Computed values

- monoclinic K3ScNp2Te6 (C2/m): r2SCAN+rVV10 nearest neighbours (Sc–Te) 2.99 Å, nearest neighbours (Np–Te) 3.15 Å, nearest neighbours (K–Te) 3.45 Å
- triclinic KPdHCl6 (P-1): r2SCAN+rVV10 nearest neighbours (H–Cl) 1.56 Å, nearest neighbours (Pd–Cl) 2.33 Å, nearest neighbours (K–Cl) 3.28 Å
- rhombohedral Mn4SnSe8 (R-3m): r2SCAN nearest neighbours (Mn–Se) 2.52 Å, nearest neighbours (Sn–Se) 2.85 Å
- trigonal Pd7Pt4Ag (P-3m1): r2SCAN nearest neighbours (Pd–Pd) 2.76 Å, nearest neighbours (Ag–Ag) 2.77 Å, nearest neighbours (Pt–Pt) 2.77 Å
- monoclinic NpSe3 (P21/m): r2SCAN+rVV10 nearest neighbours (Se–Se) 2.34 Å, nearest neighbours (Np–Se) 2.89 Å
- triclinic KOs2O8 (P-1): r2SCAN+rVV10 nearest neighbours (Os–O) 1.71 Å, nearest neighbours (K–O) 2.75 Å
- cubic CaCu4Ag (F-43m): r2SCAN nearest neighbours (Cu–Cu) 2.49 Å, nearest neighbours (Cu–Ag) 2.94 Å, nearest neighbours (Ca–Cu) 2.95 Å
- tetragonal WMo14Al (P4/mmm): r2SCAN nearest neighbours (Mo–Mo) 2.70 Å, nearest neighbours (W–Mo) 2.72 Å, nearest neighbours (Mo–Al) 2.75 Å
- ZrPdP (P-62m): r2SCAN nearest neighbours (Pd–P) 2.43 Å, nearest neighbours (Zr–P) 2.62 Å
- orthorhombic La2IrIn (Cmcm): r2SCAN nearest neighbours (Ir–In) 2.84 Å, nearest neighbours (La–Ir) 2.84 Å
- La2RhPdP2 (P-6m2): r2SCAN nearest neighbours (Pd–P) 2.42 Å, nearest neighbours (Rh–P) 2.42 Å, nearest neighbours (La–Rh) 3.14 Å
- monoclinic Rb3NpF6 (P21/c): r2SCAN nearest neighbours (Np–F) 2.30 Å, nearest neighbours (Rb–F) 2.71 Å